DFT results

compound	symmetry	case	theory	density of states within about 0.4 eV of the Fermi level [states/eV per atom]
ordered Zr0.5Ti0.5Si2	F222	hafnium on the zirconium site, doped with 16.7% hafnium	PBE	0.359